DFT results

1. the gas-phase dissociation PCl2(OtBu) → PCl(OtBu) + Cl: r²SCAN-D4//ωB97X-D3(BJ) (remark: not checked against measurements) bond strength (BDE, 0 K) 3.43 eV
2. amorphous SiO2 film surface with an areal OH density of 4.1/nm², MoOCl4 adsorbed on a full inhibitor layer of bis(dimethylamino)dimethylsilane (bound by SiMe2(NMe2)2 + H* → SiC4H12N* + C2H7N; 2.1 per nm²), cell footprint 1.45 nm², gas pressure set to 10 Pa: transition-state theory on r²SCAN+rVV10 (remark: not checked against measurements; one patch of a glass that a learned potential made; the adsorbed precursor is ionized, so this holds only at about one per cell; the slab has a lower form; with estimated vibrations) lg θeq for molecular adsorption at 400 °C, with no reactions considered -7.1
3. Al0.67Sc0.33N:Ca (layered hexagonal, planarity enforced, Ca = 18.8% of cations, compensating V_N = 6.25% of N sites), σ = 0, single SQS configuration, Al23Sc16Ca9N45: HSE06 on r²SCAN+rVV10 geometries (remark: not checked against measurements) valence band top measured from that of the wurtzite phase, using anion alignment 0.29 eV, conduction band edge position relative to the wurtzite conduction band edge, aligned at the anions -0.58 eV
4. the reaction CH3CH(CH3)NCHCHO* + O* → CH3CH(CH3)NCHCO* + OH* on Ni(111): r²SCAN+rVV10//rev-vdW-DF2 (remark: the same calculation in rev-vdW-DF2 missed its lab check) Ea relative to separately adsorbed reactants 1.14 eV
5. monoclinic HfO2 (P21/c), epitaxially strained to the (011) plane of the polar phase at +1% biaxial strain, in its own lowest-energy orientation: LDA (remark: not checked against measurements) orientationally averaged static dielectric constant, clamped cell 19.0, static permittivity normal to the film (at fixed strain, with its long axis in the film's plane and its twofold axis at about 45° to the film's normal) 20.9, one third of the trace of the optical dielectric tensor 5.06, lowest principal static dielectric constant at constant strain 14.5, middle eigenvalue of the static dielectric tensor at fixed strain 20.8, maximum principal value of the clamped static dielectric tensor (constant strain) 21.7
6. the gas-phase dissociative ionization e⁻ + MoF4(OH) → MoF4 + OH⁺ + 2 e⁻: CCSD(T)//ωB97X-D3(BJ) (remark: not checked against measurements; some of this molecule's thresholds have a large triples correction) thermodynamic energy threshold E_thr at 0 K 16.33 eV
7. the gas-phase reaction WOI → WI + O: a collision-limit estimate on ωB97M-V//PBE0-D3(BJ) with Lindemann falloff (remark: not checked against measurements) log₁₀ kub (s⁻¹), upper bound at T = 300 °C and p(N2) = 100 Pa -53.7
8. amorphous indium zinc oxide with an atomic In:Zn ratio of 5:1, O atom (bonded to 3 In and 1 Zn; 2.88 Å from the defect) at interstitial H (charge +1; as a hydroxyl; nearest metals In at 2.4 Å, Zn at 2.5 Å, In at 2.6 Å, Zn at 2.9 Å and In at 3.2 Å): r2SCAN (remark: not checked against measurements; a learned potential made the glass; without the cell's charged background, about 0.2 eV higher per unit of positive charge; with the core hole its sign may differ) O 1s XPS binding energy shift (initial-state approximation) referenced to the mean of all O sites in the defect-free film 0.39 eV, initial-state O 1s core-level binding energy shift relative to the same atom in the defect-free structure 0.06 eV
9. the reaction SiHN(CH3)2* → SiN(CH3)2* + H* on Si-terminated tetragonal MoSi2(112): RPBE//rev-vdW-DF2 (remark: not checked against measurements; the surface itself rearranges) ΔE_rxn (species adsorbed separately) 0.01 eV
10. reaction Ni(Me-amd)2* → Ni(CH3NC(CH3)NCH2)(Me-amd)* + H* on Ni/Si-terminated NiSi(111), Me-amd: N,N'-dimethylacetamidinate: optB88-vdW//rev-vdW-DF2 (remark: the same calculation in rev-vdW-DF2 missed its lab check) activation energy (Ea) relative to the adsorbed reactant state 1.42 eV, apparent activation energy relative to the gas-phase reactant -3.54 eV
11. pair of neutral F and Si atoms in vacuum, μ < 0 if Si is δ−, lowest-energy electronic solution found: scalar-relativistic r²SCAN electric dipole moment at an internuclear distance of 0.35 Å -3.73 D, electric dipole moment at an internuclear distance of 0.4 Å -3.82 D, electric dipole moment at an internuclear distance of 0.45 Å -3.84 D, electric dipole moment at an internuclear distance of 0.5 Å -3.83 D, electric dipole moment at an internuclear distance of 0.6 Å -3.81 D, electric dipole moment at an internuclear distance of 0.7 Å -2.84 D
12. CuCl + Si2Cl6 → Cu(SiCl3) + SiCl4 (silylation, gas phase): transition-state theory with Eckart tunneling on CCSD(T)//ωB97X-D3(BJ) (remark: not checked against measurements; overstated, as the saddle lies below the reactants; its basis overbinds saddles with such heavy atoms, so the barrier is probably too low) log10 of the high-pressure-limit rate constant (cm³ molecule⁻¹ s⁻¹) at 100 °C -12.5, log10 of the high-pressure-limit rate constant (cm³ molecule⁻¹ s⁻¹) at 200 °C -12.8, log10 of the high-pressure-limit rate constant (cm³ molecule⁻¹ s⁻¹) at 300 °C -13.0, log10 of the high-pressure-limit rate constant (cm³ molecule⁻¹ s⁻¹) at 400 °C -13.1